Simulation summary

We ran GFN1-xTB (tight binding) on tetragonal Ti4CN (I-4m2, No. 119) (+0.5% equibiaxial strain in (001)) and found that its energy difference ΔE with respect to the unstrained lattice is 0.624 meV/atom and its average in-plane normal stress (+ tensile, − compressive) is 1.402 GPa.